compound	space group	case	method	result	observed
monoclinic potassium silver iron oxide K2Ag4Fe2O5	P2_1/c	-	PBE+U	net moment 0.00 μB per atom	-
ScCo3B2	P6/mmm	-	PBE	lattice constant a 4.898 Å; lattice constant c 2.957 Å; density 6.577 g/cm³; mean distance to the nearest neighbour 2.176 Å; shortest distance from Co to its first shell of neighbours 2.046 Å; longest distance from Co to its first shell of neighbours 2.046 Å	a = 4.889 Å (298 K)
ferroelectric LiNbO3	-	-	PBEsol	theoretical smallest direct gap 3.538 eV	smallest direct gap = 3.8 eV (single crystal, optical absorption)
D022 Al3Mo	-	-	LDA	lowest optical phonon at the zone centre (negative if imaginary) 198.8 cm⁻¹	-
tetragonal intermetallic Fe5Co2Pt2Ni	P4/mmm	ε = +2% along [110], all other strain components zero	PBEsol	net moment 1.84 μB per atom	-
Pb3SiC2	P3m1	at 3 GPa	AM05	volume 19.5 Å³ per atom	-
WP2	I4/mmm	on the lattice of WAs2	LDA+SOC	density of states within about 0.2 eV of the Fermi level 0.618 states/eV per atom; mean Fermi velocity 4.945 10⁵ m/s	-
trigonal AsCaLi2MgO8P	P3	-	PBEsol	mean electron mass 0.58 electron masses	-
CoPdCu	P-3m1	+1.5% biaxial strain in the (0001) plane, other dimensions held	PBEsol	mean distance to the nearest neighbour 2.568 Å; shortest distance from Cu to its first shell of neighbours 2.517 Å; longest distance from Cu to its first shell of neighbours 2.650 Å	-
rock-salt CMo	-	-	PBE	energy of formation 0.09 eV per atom	CMo (phase not stated): formation enthalpy = -28.5 kJ/mol, or -0.148 eV/atom (298.15 K)
tetragonal potassium sodium bromide K3Na2Br5	I4/mmm	-	PBE	mean electron mass 0.38 electron masses	-
monoclinic BN2Sc	Cm	(100)-plane biaxial strain: +2.4%	PBEsol	longest distance from N to its first shell of neighbours 2.371 Å; strain normal to the (100) plane -1.391 %	-